First-principles data

Calculations on BaSr2Mg2As4 [C2/m] with r²SCAN yield a mean distance from Ba to its 6 nearest neighbours of 3.283 Å and a mean distance from Sr to its 6 nearest neighbours of 3.305 Å.
With r²SCAN, we obtain for orthorhombic BaSr3Sb4O14 [Amm2] a mean distance from Ba to its 6 nearest neighbours of 2.607 Å.
Calculations on Ba5SnS6 [C2/m] with HSE06 yield a mean distance from Ba to its 6 nearest neighbours of 3.178 Å.
Calculations on orthorhombic Ba3SrBi4O10 [Pmc21] with r²SCAN yield a mean distance from Ba to its 6 nearest neighbours of 2.722 Å.